Relaxed structures from a DFT study of the gas-phase protolysis Al(CH3CH(CH3)O)(CH3)2 + HI → Al(CH3CH(CH3)O)(CH3)I + CH4

They can include metastable forms and fragments. Learned potentials proposed many of the starting structures.

A free molecule (1 Al, 4 C, 10 H, 1 I and 1 O atoms, singlet), relaxed in ωB97X-D3(BJ):
17
pbc="F F F"
Al -0.422 -1.452 0.894
C -1.847 -2.739 0.71
H -2.356 -2.895 1.676
H -1.449 -3.718 0.397
H -2.596 -2.415 -0.029
C -0.177 2.333 -0.363
H -0.691 2.26 -1.335
H -0.932 2.534 0.412
H 0.521 3.184 -0.398
C 0.564 1.036 -0.064
H 1.071 1.132 0.915
C 1.614 0.709 -1.119
H 1.136 0.577 -2.103
H 2.146 -0.221 -0.861
H 2.359 1.517 -1.197
O -0.385 -0.023 0.007
I 1.444 -1.819 2.461
